DFT results

HSE06 gives a Ge substitutional on Se in monoclinic arsenic selenide (Wyckoff position 4e, coordinated by 2 As at 2.43 Å on average) a nearest-neighbour distance d_NN of Ge (neighbour: As), charge -2 of 2.48 Å and an off-center displacement of Ge (charge state -2) of 0.63 Å.